{"compound": "Si-rich hydrogenated amorphous silicon nitride (a-SiN:H, 13 at.% H, Si52N56H16 supercell)", "system": "reaction Si-N + HF → Si-F + H-N of one molecule with one Si-N bond, at one 1.75 Å bond picked as typical, with the attacked Si bonded to 1 H and 3 N, and the leaving N to 3 Si at angles of 108° and 125° to the bond, with the molecule beside it, before it reacts", "method": "r²SCAN+rVV10", "remark": "the glass is a bond-switching model", "distance of the departing nitrogen atom from the attacked silicon atom [angstrom]": 1.75, "distance between the attacked Si and the F of the molecule [angstrom]": 3.79, "separation of the migrating hydrogen from the molecule-derived fluorine [angstrom]": 0.97, "interatomic distance between the departing N and the migrating H [angstrom]": 4.15}
{"compound": "non-crystalline SiOCN with 11 atom % H (represented by Si40O40N18C10H14)", "system": "reaction Si-N + NH3 → Si-NH2 + H-N of one molecule with one Si-N bond, at one 1.73 Å bond picked as typical, with the attacked Si bonded to 2 O, 1 N and 1 C, and the leaving N to 3 Si at angles of 116° and 118° to the bond, in the product", "method": "r²SCAN+rVV10", "remark": "the glass is a bond-switching model; the attacked bond doesn't fully break", "distance of the departing nitrogen atom from the attacked silicon atom [angstrom]": 1.97, "distance between the attacked Si and the N of the molecule [angstrom]": 1.82, "separation of the migrating hydrogen from the molecule-derived nitrogen [angstrom]": 3.53, "interatomic distance between the departing N and the migrating H [angstrom]": 1.03}